First-principles data

formula	space group	system	theory	remark	result
gas-phase dissociative electron attachment e⁻ + AlCl2(NEt2) → AlCl(NEt2) + Cl⁻	-	-	r2SCAN-D4//ωB97X-D3(BJ)	not checked against measurements	reaction threshold energy from thermochemistry at 0 K 1.42 eV
SbCl3 adsorbed on hydroxylated α-Al2O3(0001), with 15.3 bridging OH per nm²	-	coverage 0.73 per nm², intact	rev-vdW-DF2//r2SCAN+rVV10	not checked against measurements	E_slab+ads − E_slab − E_ads,free -0.93 eV
a-InGaZnO4 cooled at a rate of 270 × 10¹² K/s	-	96 O atoms, quenched structure 3, no defects	LAK on r2SCAN geometries	such values missed their lab check; a learned potential made the glass	mean absolute ¹⁷O quadrupolar coupling constant C_Q over all sites 3.56 MHz; magnitude of the ¹⁷O quadrupole coupling constant C_Q averaged over the 48 atoms with 3 metal nearest neighbors 4.60 MHz; magnitude of the ¹⁷O quadrupole coupling constant C_Q averaged over the 47 atoms with 4 metal nearest neighbors 2.43 MHz
bare Si(100), with buckled dimers (p(2×2))	-	reaction InMe3 → InMe2* + Me* (dissociative adsorption), slab area 1.18 nm² per cell	rev-vdW-DF2//r2SCAN+rVV10	not checked against measurements	reaction energy ΔE_r with respect to the isolated reactants -2.89 eV; reaction energy (from the separated reactants to the product, at the best site found) -3.08 eV
gaseous Ru(O)H⁺	-	triplet, cation of: hydridooxoruthenium	ωB97X-D3(BJ)	a ground state's spin is unsure	harmonic vibrational frequency of mode 1 of 3 (ascending order) 653 cm-1; harmonic vibrational frequency of mode 2 of 3 (ascending order) 1095 cm-1; harmonic vibrational frequency of mode 3 of 3 (ascending order) 2158 cm-1
monoclinic HfO2	P21/c	Ba on Hf's site next to C on O's site, charge +2, at a 3-fold site of O, C1 symmetry	PBEsol at r2SCAN's lattice	the structure may be metastable in r2SCAN	mean C–O distance (defect C to 2 O neighbours) 1.317 Å
nitrogen substituting for oxygen in amorphous indium gallium oxide with In:Ga = 1:1	-	site: O, original bonds: O–Ga 1.90 Å, O–Ga 1.92 Å, O–In 2.24 Å	DD-PBE0	a learned potential made the glass; not checked against measurements, and a related check on crystals missed; a single hole may be bound too weakly; one site in one model; may include the glass's own relaxation; includes a lasting rearrangement of the glass	effective U of the defect -0.35 eV
the gas-phase dissociative ionization e⁻ + SnMeF3 → SnMeF2 + F⁺ + 2 e⁻	-	-	CCSD(T)//ωB97X-D3(BJ)	not checked against measurements	reaction threshold energy from thermochemistry at 0 K 22.31 eV
amorphous Si3N4 with 4.3 NH2 and 4.3 NH per nm²	-	reaction [C5H9O2]* + MoO2Cl2 → Cl* + [C5H9O2]MoO2Cl at a full inhibitor layer of pivalic acid (bound by tBuCOOH + NH2* → C5H9O2* + NH3; 3.4 per nm²), 1.16 nm² cell	rev-vdW-DF2//r2SCAN+rVV10	not checked against measurements; its edge-sharing tetrahedra may be unusually reactive; one patch of a glass that a learned potential made; the slab has a lower form	reaction energy from the separated reactants to the separated products 0.25 eV
formation of the O⁺ fragment ion from gaseous V(O)H⁺ by neutral loss of VH	-	-	ωB97M-V//ωB97X-D3(BJ)	not checked against measurements	E_diss at 0 K 11.71 eV
gaseous BClBr	-	name: bromochloroboron	ωB97X-D3(BJ)	-	q_Hirshfeld(B) 0.06 e; q_Hirshfeld(Cl) -0.04 e; q_Hirshfeld(Br) -0.03 e; Hirshfeld spin population on the B atom 0.73; Hirshfeld spin population on the Cl atom 0.13; Hirshfeld spin population on the Br atom 0.14
adsorbed Al(N(CH3)2)F2 on the Al-terminated (110) facet of Al3Ta	-	-	detailed balance with unit sticking on optB88-vdW//rev-vdW-DF2	the same calculation in rev-vdW-DF2 missed its lab check on binding energies	common logarithm of the desorption rate coefficient k_des in s⁻¹ at 200 °C -10.4; common logarithm of the desorption rate coefficient k_des in s⁻¹ at 300 °C -5.4; common logarithm of the desorption rate coefficient k_des in s⁻¹ at 400 °C -2.0
Ga2O3 (amorphous)	-	O atom (bonded to 3 Ga; 2.91 Å from the defect) at an O vacancy (charge +2; the missing O was bonded to 3 Ga; nearest metals Ga at 1.7 Å, Ga at 2.0 Å, Ga at 2.0 Å, Ga at 3.0 Å and Ga at 3.5 Å)	HSE06 on r2SCAN geometries	such values missed their lab check; a learned potential made the glass; includes a lasting rearrangement of the glass	¹⁷O QCC (C_Q) 6.65 MHz
gaseous NbBr5 in the saturated vapor over solid Nb2Br10	-	molecular crystal, space group P-1, Z = 1 in the primitive cell	rev-vdW-DF2	this method missed its lab check on differences between like compounds; melting and decomposition are ignored; this functional's sublimation energies depend on the pseudopotentials	mole fraction in the saturated vapor at a total pressure of 1 Torr 1
HfCl3 on the Hf/N-terminated (100) surface of HfN	-	-	rev-vdW-DF2	-	smallest bond length between Hf of the adsorbate and N of the surface 2.10 Å; shortest Hf_ads–Hf_surf distance 3.13 Å; smallest bond length between Cl of the adsorbate and Hf of the surface 2.61 Å; r_max(Hf–Cl), adsorbate-internal bonds 2.55 Å
SiBr2Cl(a) → SiBrCl(a) + Br(a) on the Si-terminated (112) face of the tetragonal polymorph of WSi2	-	-	optB88-vdW//rev-vdW-DF2	not checked against measurements	Δ_rE for separately adsorbed species -0.39 eV
amorphous In-Ga-Zn oxide (In:Ga:Zn = 1:1:2)	-	O atom (bonded to 1 In, 1 Ga and 1 Zn; 2.95 Å from the defect) at interstitial H (charge -1; as a hydroxyl; nearest metals Ga at 2.4 Å, In at 2.7 Å, In at 2.8 Å, Zn at 3.0 Å and In at 3.0 Å)	r²SCAN	such values missed their lab check; a learned potential made the glass; it may ionize in a larger cell; metals trap two of the electrons, and in HSE06 such forms are almost never as stable as charge +1; includes a lasting rearrangement of the glass	¹⁷O QCC (C_Q) 5.07 MHz; η (EFG) 0.21
SnCl4 on clean W(110)	-	coverage 0.88 per nm², reacted: split into Sn (on W) and 4 × Cl (on W), 4 Sn-Cl bonds opened	r2SCAN+rVV10	-	shortest Sn_ads–W_surf bond distance 2.73 Å; shortest Cl_ads–W_surf bond distance 2.46 Å
clean, distorted cubic TaN(100) surface	-	Cl atom (in Cl2HSi; bonded to Si, and to Ta of the surface; one of 2 alike) of reacted SiHCl3 (split into Cl2HSi (on Ta) and Cl (on Ta)), θ = 0.65 nm⁻²	RPBE ΔSCF on r2SCAN+rVV10 geometries	not checked against measurements; the thin slab distorts; the surface is metastable, as it has a lower form; the slab is probably too thin, so it may be 0.4 eV off; other products may be lower	Cl 2p3/2 BE shift (after adding the work function of the surface without adsorbates, reference: Cl attached to Si in SiHCl3 vapor) -3.07 eV
cubic TiN	Fm-3m, no. 225	under uniaxial strain perpendicular to (111), in-plane lattice parameters fixed	GGA-PBEsol	not checked against measurements; in r2SCAN an instability sets in before the peak	σ_ideal (uniaxial strain, first true-stress peak) 101.2 GPa; engineering tensile strain at peak stress 45 %
wurtzite-phase GaN	-	ε_biax = +3%, (0001) film, single ferroelectric domain	r2SCAN+rVV10	not checked against measurements	piezoelectric charge constant d33,f of a clamped film, perpendicular to the film plane 3.33 pm/V
tetragonal Ni2B	I4/mcm, no. 140	r2SCAN-optimized geometry	HSE	-	average Fermi velocity 5.87 ×10⁵ m/s
AlH3Cl adspecies on the Al termination of CuAl2(001) (theta phase)	-	-	RPBE//rev-vdW-DF2	the same calculation in rev-vdW-DF2 missed its lab check	E_form (ref. Al(s), HCl(g), H2(g)) -1.68 eV
gas-phase reaction SiF3I → SiF3 + I	-	-	a collision-limit estimate on CCSD(T)//PBE0-D3(BJ) with Lindemann falloff	not checked against measurements	upper-limit log10 k (k in s⁻¹) at 300 °C with 100 Pa of N2 as bath gas -14.6